Computed values

Calculations on Ga on As's site next to O on As's site in zinc-blende GaAs (space group F-43m) (charge 0, spin 1/2, about C1 symmetry, nucleus: As with 4 Ga at 2.44 to 2.60 Å, 3.8 Å from the atom with the most spin) with DD-PBE0 on HSE06 geometries yield a ⁷⁵As nuclear quadrupole coupling constant of -16.1 MHz and a spin-up minus spin-down electron count in the atom's Voronoi cell of 0.025 electrons.
Calculations on the $\mathrm{As_{Si}}$-$\mathrm{Cl_{C}}$ associate in 4H-SiC (4H polytype, charge +1, spin 1/2, on the hexagonal site of C and the hexagonal site of Si, about Cs symmetry, nucleus: As with 3 C at 1.91 Å and 3 Si at 2.51 Å, part of the defect, 4.23 Å from the atom with the most spin) with PBEsol on HSE06 geometries yield a ⁷⁵As nuclear quadrupole coupling constant of -182 MHz and a spin-up minus spin-down electron count in the atom's Voronoi cell of 0.001 electrons.